compound, space group, case, functional, calculated Eg^dir [eV]
Sb4O2S2TeSe, Cm, -2% uniaxial strain along [010], HSE06+D3(BJ), 1.138